{"compound": "Cu2HgSnTe4", "space_group": "#39", "method": "BEEF-vdW", "relative energy vs. I-42m ordering [meV per atom]": 8.262}
{"compound": "Li2MoTe4", "space_group": "#121", "system": "under 1 GPa", "method": "GW (G0W0@r2SCAN)", "calculated E_gap [eV]": 0.9}
{"compound": "stannous telluride (SnTe)", "space_group": "#194", "system": "initialized in the NiAs-type phase", "method": "WC", "density of electronic states g(E) within roughly 0.2 eV on either side of the Fermi level [states/eV per atom]": 0.180, "average Fermi velocity [10⁵ m/s]": 6.016}
{"compound": "Ta4IrAg3Al4", "space_group": "#38", "system": "under 10 GPa", "method": "r2SCAN", "cell parameter a [Å]": 8.084, "lattice parameter b [Å]": 5.138, "c-axis length [Å]": 8.862, "density [g/cc]": 12.16, "⟨dNN⟩ [Å]": 2.614, "average first-shell bond length around the Ag site [Å]": 2.710}
{"compound": "RuCo3Ag", "space_group": "#160", "method": "r2SCAN", "volume [Å^3/atom]": 13}
{"compound": "Cs6TaNbPo8", "space_group": "P-43m", "method": "HSE06", "calculated Eg (direct) [eV]": 1.825, "50th-percentile optical transition energy [eV]": 4.913}
{"compound": "BaNiC2O6", "space_group": "R-3m", "method": "HSE06", "remark": "not the ground state", "calculated E_gap [eV]": 4.7}
{"compound": "Ta2Hf3CrN6", "space_group": "#12", "method": "PBEsol", "density of electronic states g(E) within roughly 0.4 eV on either side of the Fermi level [states/eV per atom]": 0.393}
{"compound": "AuCd2SnBi", "space_group": "#156", "method": "MACE-MPA-0 (machine-learned potential)", "remark": "without LO-TO splitting", "highest phonon wavenumber at q = 0 (without LO–TO splitting) [1/cm]": 106}
{"compound": "CaMn2Bi2", "space_group": "#164", "method": "r2SCAN", "remark": "not the ground state", "volume [Å^3/atom]": 29}
{"compound": "Zr4In2AlGa", "space_group": "#65", "system": "+2% (001) biaxial strain", "method": "r2SCAN", "cell parameter a [Å]": 6.294, "lattice parameter b [Å]": 8.776, "c-axis length [Å]": 12.21, "density [g/cc]": 6.806, "⟨dNN⟩ [Å]": 3.044, "shortest Zr–neighbor distance in the first coordination shell [Å]": 3.042}
{"compound": "MgAu2SiSe4", "space_group": "I-42m", "method": "HSE06", "calculated E_gap [eV]": 0.9}
{"compound": "Cd3ZnSTe3", "space_group": "#160", "method": "EV93", "calculated E_gap [eV]": 0.9}
{"compound": "C4H2N4S4", "space_group": "C2/c", "method": "r2SCAN+D3(BJ)", "remark": "doubtful", "conduction-band effective mass [mₑ]": 3.20}
{"compound": "Sc2Rh4ZnAl", "space_group": "#166", "method": "MS-B86bl", "remark": "doubtful: it includes the strain energy of another functional's geometry", "formation energy per atom [eV atom⁻¹]": -0.9}
{"compound": "Ti3VAu2", "space_group": "#8", "method": "HSE06", "formation energy per atom [eV atom⁻¹]": -0.2}